Simulation summary

molybdenum ditelluride in P-6m2, no. 187, 2D sheet, N = 4 layers by rVV10 → cleavage energy E$_{cl}$ 0.3 J/m^2
IGZO in R3m, no. 160, niobium-on-indium substitution (Nb$_{In}$), on 1 of 4 sublattice sites by DFT-HSE06 (remark: doubtful: it includes the strain energy of another functional's geometry) → ΔE$_{sub}$ -0.6 eV
(100)-oriented CsGaH$_{4}$ surface in Pnma, no. 62, 14.8-Å-thick slab by DFT-HSE06 (remark: doubtful: the cells may differ in a second way, such as a distortion that only some of them made, so their differences needn't come from the stated change) → theoretical minimum vertical band gap 5.788 eV
(110)-oriented Ag$_{2}$SnTe$_{3}$ surface in Cmc2$_{1}$, no. 36, 20.2-Å-thick slab by DFT-HSE06 → ionization energy 5.4 eV